Calculated properties

[r²SCAN] a-GaZnO (Ga:Zn = 5:1), O atom (bonded to 1 Ga and 2 Zn; to 2 Ga and 2 Zn without the defect; 2.20 Å from the defect) at an O vacancy holding two H (charge 0; as two H on metals; the missing O was bonded to 2 Ga and 1 Zn; nearest metals Ga at 1.7 Å, Ga at 1.9 Å, Zn at 2.0 Å, Ga at 3.0 Å and Ga at 3.2 Å) (remark: such values missed their lab check; a learned potential made the glass): ¹⁷O quadrupolar coupling constant C_Q = 4.36 MHz, η (EFG) = 0.34
[HSE06 on r2SCAN geometries] a-InZnO (In:Zn = 1:5), O atom (bonded to 4 Zn at 1.84 to 2.21 Å), non-defective cell, melt-quench realization 6 (remark: such values missed their lab check; a learned potential made the glass): ¹⁷O quadrupolar coupling constant C_Q = 3.03 MHz
[HSE06 on r2SCAN geometries] amorphous indium gallium zinc oxide with an atomic ratio of In:Ga:Zn = 3:2:1, O atom (bonded to 1 In and 2 Ga at 1.87 to 2.07 Å), non-defective cell, melt-quench realization 3 (remark: such values missed their lab check; a learned potential made the glass; the sign means little, as η is near 1): ¹⁷O quadrupolar coupling constant C_Q = -4.89 MHz
[r²SCAN] a-InGaO (In:Ga = 1:5), O atom (bonded to 1 In and 2 Ga; 2.87 Å from the defect) at an O vacancy (charge +2; the missing O was bonded to 1 In and 2 Ga; nearest metals Ga at 2.1 Å, In at 2.3 Å, Ga at 3.1 Å, Ga at 3.5 Å and In at 3.6 Å) (remark: such values missed their lab check; a learned potential made the glass): ¹⁷O quadrupolar coupling constant C_Q = 4.94 MHz, η (EFG) = 0.46